First-principles data

compound	symmetry	theory	reflectance (450 nm) [%]	reflectance (550 nm) [%]	reflectance (633 nm) [%]	reflectance (650 nm) [%]
In₇Rh₄Y₃	C2/m, no. 12	r²SCAN	50	59	60	60
AlZn₄Pt₅	P4/mmm, no. 123	r²SCAN	46	54	59	60
Al₄Au₅Ag	Immm, no. 71	r²SCAN	68	69	67	67
Mg₉Si₅	R-3c, no. 167	r²SCAN	66	62	61	61
AuPd₃Te₈	C2/m, no. 12	r2SCAN+rVV10	75	80	81	81
GaAgCaSr	F-43m, no. 216	r²SCAN	53	47	42	43
AuPt₅Ca₆	Immm, no. 71	r²SCAN	60	71	75	75
Ga₉MgY₂	P4/mmm, no. 123	r²SCAN	77	76	76	76
Os₃PuB₂	P6/mmm, no. 191	r²SCAN	44	44	52	53
SrNiSi	Pnma	r²SCAN	38	44	46	46
Mg2Au4Sn	C2/m	r²SCAN	77	78	78	78
PtEuH₆	R-3m, no. 166	r²SCAN	17	16	14	14